DFT results

1. ordered TaAs₀.₅P₀.₅ [Imm2, no. 44], (100) face, d_slab = 5.0 Å: LDA work function 4.93 eV
2. Co₃Mo [Pm-3m, no. 221], (111) face, d_slab = 4.1 Å: GGA-PBE (remark: doubtful: it includes the strain energy of another functional's geometry) surface formation energy 2.35 J m-2
3. Ni₃PtFe₂ [P4/mmm, no. 123]: GGA-PBEsol polycrystalline transverse sound velocity 2.877 km s⁻¹, Θ_D (elastic) 423.5 K
4. Bi4TeSe [P-3m1], Br substituting for Te, 25% Br: GGA-PBEsol a 4.285 Å, c-axis lattice parameter 24.15 Å, ⟨d⟩ from the doped site to its 6 NNs 3.397 Å, volumetric strain based on volume per atom 1.045 %